compound	system	theory	remark	Ga 1s BE shift (initial state only) vs. mean Ga BE of the defect-free film [eV]	initial-state gallium 1s core-electron binding energy minus that of the same atom without the defect [eV]
low-density amorphous InGaZnO₄ (5.24 g/cm³)	Ga atom (bonded to 4 O; 3.41 Å from the defect) at an O vacancy holding two H (charge 0; as two H on metals; the missing O was bonded to 2 In and 2 Zn; nearest metals In at 1.9 Å, In at 2.2 Å, Zn at 2.3 Å, Zn at 2.3 Å and Ga at 3.4 Å)	r2SCAN	not checked against measurements; a learned potential made the glass; with the core hole its sign may differ	0.25	0.08